Computed values

According to DFT-HSE06, Be at the Al position in α-Al2O3 (No. 167) has an emission width at 300 K (electron capture at charge 0) of 0.83 eV.

According to r²SCAN with HSE06 band edges, delafossite CuO2Sc (No. 166) has a p type limit above valence band of -0.43 eV and a n type limit below conduction band of 1.76 eV.

At the r²SCAN+rVV10 with HSE06 band edges level, F at the S position in kermesite (OS2Sb2) (No. 2) (most favourable growth environment for this defect, position 2i, (x, y, z) = (0.49, 0.21, 0.81)) shows a formation energy with Fermi level in mid gap of 0.04 eV.

According to DFT-r2SCAN, the (001) surface of FeSiB (C2/m) (ending in Si over Fe) has a work function of 4.72 eV.

At the r²SCAN+rVV10 level, the (110) surface of PNF2 (Cmc21) (ending in F over F and P) shows a surface energy of 0.12 J/m2.

According to DFT-r2SCAN, the (40-1) facet of monoclinic niobium vanadium selenide (Nb2VSe4) (No. 12) (top layer Se, then Se, V and Nb) has a work function of 5.28 eV.

According to r²SCAN with HSE06 band edges, Mg at the Sc position in trigonal O6SbScTi (No. 163) has a zero phonon line (electron capture at charge 0) of 3.53 eV, a relaxation energy (electron capture at charge 0) of 1.26 eV, a mean phonon energy (electron capture at charge 0) of 57 meV, a lower bound on the Huang Rhys factor (electron capture at charge 0) of 21.9, a classical barrier to nonradiative capture (electron capture at charge 0) of 1.03 eV and an emission peak if radiative (electron capture at charge 0) of 2.27 eV.

According to DFT-r2SCAN, the Zr-Hf pair (Zr_Si–Hf_Si) in alpha-quartz O2Si (No. 154) has a transition level above valence band (+1/0) of -0.07 eV and a transition level above valence band (0/-1) of 6.07 eV.